| crystal | space group | theory | incompressibility [GPa] |
|---|---|---|---|
| SnBaF₆ | R-3 | r2SCAN+rVV10 | 50 |
| Mn<sub>2</sub>SbTe | P-6m2 | DFT-r2SCAN | 55 |
| ScPtIn | P-62m | r2SCAN+rVV10 | 126 |
| Ce2O2Te | I4/mmm | DFT-r2SCAN | 71 |